{"formula": "isolated slab with 5 metal-atom layers built from bulk ferroelectric Pca21 HfO2 in the (111) orientation", "case": "polar axis: c, adsorbed H2O: 6 per face, cell area: 45 Å²", "xc": "PBEsol on r²SCAN+rVV10 geometries", "remark": "the same calculation in r2SCAN+rVV10 missed its lab check; includes the effect of the field from its faces' net charge", "[E(slab + n H2O) − E(bare slab) − n E(H2O)]/n [eV]": -1.007}